Ta3W2(103) (I4/mmm) by r2SCAN meta-GGA => E_surf 3.2 J/m²